Computed values

compound, symmetry, system, method, "r_min(Cu–As), charge state q = +1 [angstrom]"
ordered AlSb0.125As0.875, No. 216, "copper at an interstitial site, chemically ordered alloy", DD-RSH-CAM, 2.49